Computed values

* cuprite Cu2O, interstitial Cr atom: r2SCAN with HSE06 band edges (remark: a lower state may be missing; the guest may have taken a host atom's site) zero-phonon line (ZPL) for hole capture at q = 0 1.20 eV, structural relaxation energy after a defect of charge 0 captures a hole 0.13 eV, mean phonon energy of the q → q + 1 hole-capture transition with q = 0 29 meV, classical energy barrier for hole capture by multiphonon emission at charge 0 2.32 eV, emission linewidth at 300 K for hole capture by the 0 charge state 0.20 eV
* bixbyite In2O3, W atom occupying an In lattice site, 24d site, 6-fold O coordination, mean distance 2.19 Å: DD-RSH-CAM (remark: a lower state may be missing) zero-phonon line (ZPL) for hole capture at q = +2 3.14 eV, structural relaxation energy after a defect of charge +2 captures a hole 1.10 eV, mean phonon energy of the q → q + 1 hole-capture transition with q = +2 76 meV, S (Huang–Rhys, lower bound) for h⁺ capture at q = +2 14.5, classical energy barrier for hole capture by multiphonon emission at charge +2 0.94 eV, emission maximum assuming radiative hole capture by a center of charge +2 2.04 eV
* MgO, Ti atom occupying a Mg lattice site: r2SCAN with HSE06 band edges (remark: this method missed its lab check on levels) zero-phonon line (ZPL) for hole capture at q = +1 3.40 eV, structural relaxation energy after a defect of charge +1 captures a hole 1.13 eV, mean phonon energy of the q → q + 1 hole-capture transition with q = +1 76 meV, S (Huang–Rhys, lower bound) for h⁺ capture at q = +1 14.9, classical energy barrier for hole capture by multiphonon emission at charge +1 1.13 eV, emission linewidth at 300 K for hole capture by the +1 charge state 0.73 eV
* rutile GeO2 in No. 136, Si atom occupying an O lattice site: r2SCAN with HSE06 band edges (remark: an unsure finite-size correction) zero-phonon line (ZPL) for hole capture at q = +2 2.19 eV, structural relaxation energy after a defect of charge +2 captures a hole 0.96 eV, mean phonon energy of the q → q + 1 hole-capture transition with q = +2 76 meV, S (Huang–Rhys, lower bound) for h⁺ capture at q = +2 12.6, classical energy barrier for hole capture by multiphonon emission at charge +2 0.39 eV, emission linewidth at 300 K for hole capture by the +2 charge state 0.67 eV
* ferroelectric LiNbO3 in R3c, Ce on Li's site: HSE06 (remark: not checked against measurements) zero-phonon line (ZPL) for hole capture at q = +2 2.95 eV, structural relaxation energy after a defect of charge +2 captures a hole 1.11 eV, mean phonon energy of the q → q + 1 hole-capture transition with q = +2 70 meV, S (Huang–Rhys, lower bound) for h⁺ capture at q = +2 15.9, classical energy barrier for hole capture by multiphonon emission at charge +2 0.77 eV, emission maximum assuming radiative hole capture by a center of charge +2 1.85 eV
* h-BN in P63/mmc, Ru on B's site: HSE06 zero-phonon line (ZPL) for hole capture at q = -1 3.38 eV, structural relaxation energy after a defect of charge -1 captures a hole 0.82 eV, mean phonon energy of the q → q + 1 hole-capture transition with q = -1 89 meV, classical energy barrier for hole capture by multiphonon emission at charge -1 2.02 eV, emission maximum assuming radiative hole capture by a center of charge -1 2.57 eV, emission linewidth at 300 K for hole capture by the -1 charge state 0.66 eV
* monoclinic ZrO2, Pd atom occupying a Zr lattice site: r2SCAN with HSE06 band edges (remark: a charge may not be stable) zero-phonon line for electron capture in charge state -1 2.70 eV, Franck–Condon relaxation energy on electron trapping by the -1 charge state 1.85 eV, mean phonon energy of the q → q − 1 electron-capture transition with q = -1 38 meV, configuration-coordinate crossing-point barrier for electron capture by the -1 charge state 0.10 eV, emission bandwidth at 300 K for electron capture by a center of charge -1 0.79 eV
* CuAu-ordered GaAlAs2, P atom occupying an Al lattice site, atomically ordered alloy: HSE06 (remark: a charge may not be stable) zero-phonon line for electron capture in charge state +2 0.99 eV, Franck–Condon relaxation energy on electron trapping by the +2 charge state 0.20 eV, mean phonon energy of the q → q − 1 electron-capture transition with q = +2 28 meV, lower limit of the Huang-Rhys parameter for electron capture at q = +2 7.3, configuration-coordinate crossing-point barrier for electron capture by the +2 charge state 0.76 eV, emission peak energy for radiative electron capture in charge state +2 0.79 eV
* rhombohedral BaTiO3, As atom occupying an O lattice site: HSE06 (remark: a charge may not be stable; not checked against measurements) zero-phonon line (ZPL) for hole capture at q = -1 2.91 eV, structural relaxation energy after a defect of charge -1 captures a hole 0.72 eV, mean phonon energy of the q → q + 1 hole-capture transition with q = -1 66 meV, S (Huang–Rhys, lower bound) for h⁺ capture at q = -1 10.9, classical energy barrier for hole capture by multiphonon emission at charge -1 1.68 eV, emission maximum assuming radiative hole capture by a center of charge -1 2.19 eV
* Al7BN8 in Cm, interstitial O, an ordered alloy: HSE06 (remark: a lower state may be missing; the guest may have taken a host atom's site; this method missed its lab check on levels) zero-phonon line for electron capture in charge state +1 3.28 eV, Franck–Condon relaxation energy on electron trapping by the +1 charge state 1.29 eV, mean phonon energy of the q → q − 1 electron-capture transition with q = +1 93 meV, lower limit of the Huang-Rhys parameter for electron capture at q = +1 13.8, configuration-coordinate crossing-point barrier for electron capture by the +1 charge state 0.77 eV, emission peak energy for radiative electron capture in charge state +1 1.99 eV
* corundum-type Ga2O3, Ti atom occupying a Ga lattice site: HSE06 (remark: this method missed its lab check on levels) zero-phonon line (ZPL) for hole capture at q = 0 3.94 eV, structural relaxation energy after a defect of charge 0 captures a hole 1.11 eV, mean phonon energy of the q → q + 1 hole-capture transition with q = 0 76 meV, S (Huang–Rhys, lower bound) for h⁺ capture at q = 0 14.6, classical energy barrier for hole capture by multiphonon emission at charge 0 1.80 eV, emission maximum assuming radiative hole capture by a center of charge 0 2.83 eV
* B-Ta2O5, interstitial Mo atom: HSE06 (remark: a lower state may be missing; this method missed its lab check on levels) zero-phonon line for electron capture in charge state +5 2.51 eV, Franck–Condon relaxation energy on electron trapping by the +5 charge state 1.06 eV, mean phonon energy of the q → q − 1 electron-capture transition with q = +5 78 meV, lower limit of the Huang-Rhys parameter for electron capture at q = +5 13.6, configuration-coordinate crossing-point barrier for electron capture by the +5 charge state 0.50 eV, emission peak energy for radiative electron capture in charge state +5 1.45 eV
* rutile TiO2 in No. 136, interstitial K atom: r2SCAN with HSE06 band edges + a polaron self-interaction correction (remark: a lower state may be missing) zero-phonon line (ZPL) for hole capture at q = 0 3.18 eV, structural relaxation energy after a defect of charge 0 captures a hole 0.69 eV, mean phonon energy of the q → q + 1 hole-capture transition with q = 0 80 meV, S (Huang–Rhys, lower bound) for h⁺ capture at q = 0 8.6, classical energy barrier for hole capture by multiphonon emission at charge 0 2.26 eV, emission linewidth at 300 K for hole capture by the 0 charge state 0.58 eV
* alpha-quartz SiO2 in No. 154, Zr atom occupying a Si lattice site: DD-RSH-CAM zero-phonon line for electron capture in charge state +1 8.84 eV, Franck–Condon relaxation energy on electron trapping by the +1 charge state 3.89 eV, mean phonon energy of the q → q − 1 electron-capture transition with q = +1 55 meV, configuration-coordinate crossing-point barrier for electron capture by the +1 charge state 1.57 eV, emission peak energy for radiative electron capture in charge state +1 4.94 eV, emission bandwidth at 300 K for electron capture by a center of charge +1 1.23 eV
* m-HfO2, Se atom occupying an O lattice site, 4e site, 3 Hf + 1 O neighbors, mean distance 2.19 Å: r2SCAN with HSE06 band edges zero-phonon line for electron capture in charge state +2 3.29 eV, Franck–Condon relaxation energy on electron trapping by the +2 charge state 2.25 eV, emission bandwidth at 300 K for electron capture by a center of charge +2 0.90 eV
* molybdenite (MoS2) in No. 194, interstitial C atom: r2SCAN+rVV10 with HSE06 band edges (remark: a lower state may be missing) zero-phonon line for electron capture in charge state 0 0.79 eV, Franck–Condon relaxation energy on electron trapping by the 0 charge state 0.45 eV, mean phonon energy of the q → q − 1 electron-capture transition with q = 0 23 meV, lower limit of the Huang-Rhys parameter for electron capture at q = 0 19.9, configuration-coordinate crossing-point barrier for electron capture by the 0 charge state 0.06 eV